Simulation summary

the learned potential PET-OMATPES, at its own relaxed structure and not DFT's gives Ca2FeBrF6 in P4mm a volume after relaxation with a machine-learning potential only of 16.60 Å³ per atom, a formation energy from geometry optimization with a machine learning interatomic potential alone of -2.993 eV/atom and a MLIP E_hull (MLIP-relaxed structure) of 327 meV per atom. r²SCAN+rVV10 gives chromium tetrafluoride (CrF₄) in Fdd2 (remark: the magnetic order is undecided) a site magnetic moment (max.) of 1.59 Bohr magnetons, a magnetization of 0.37 T and a FM stabilisation energy against the most favourable competing order of 0.0 meV per magnetic atom. PBEsol+DMFT at 600 K with a fixed double counting, paramagnetic predicts that BaCo₄Se₄ in I4/m (double counting: fixed, kelvin: 600) has a DMFT gap in the paramagnetic phase of 0.0 eV, a DMFT mass enhancement of 2.2, a DMFT electronic specific heat coefficient per formula unit of 56.0 mJ/(mol K²), a max. long-lived local moment m_z (DMFT, PM phase) of 0.8 Bohr magnetons and a max. local √⟨m_z²⟩ (DMFT) of 1.65 Bohr magnetons. r²SCAN predicts that Gd₂NF₃ in Pmc2₁ has a cell volume per atom of 13.6 Å³ per atom. r²SCAN gives Li2TcO3 in R-3c a cell volume per atom of 8.7 Å³ per atom. As measured, Pb4SeBr6 (Imm2) has a density of 6.84 g/cm³ (orthorhombic, experimental, not from X-rays). r²SCAN+rVV10 predicts that Pb₄SeBr₆ in Imm2 has a ρ of 6.84 g/cm3, a ΔE vs. competing phases of 28 meV per atom and a crystal binding energy relative to isolated atoms of 3.14 eV/atom. r²SCAN predicts that Sr₂Bi₂MnO₆ in Imm2 has a net magnetic moment μ of 0.00 μB/atom. r²SCAN+U predicts that SrMnTc₂O₆ in Pmc2₁ has a site magnetic moment (max.) of 4.26 Bohr magnetons, a magnetization of 0.00 T and a FM stabilisation energy against the most favourable competing order of -187 meV per magnetic atom. r²SCAN gives LiUHf₂N₄ in I4/mmm a net magnetic moment μ of 0.00 μB/atom. r²SCAN+U predicts that nickel oxyhydroxide (NiO(OH)) in C2/c has a cell volume per atom of 8.7 Å³ per atom. DD-r²SCANH with spin-orbit coupling predicts that elpasolite Rb₂NaYF₆ in Fm3̄m has a computed bandgap of 12.53 eV. r²SCAN+rVV10 gives Rb2LuInBr6 in P21/c a net magnetic moment μ of 0.00 μB/atom.